Calculated properties

When Hf4ScGaN2 (space group P-6m2) (+2% uniaxial strain along [1-100]) is calculated with HSE, the theoretical band-gap energy is 0.00 eV.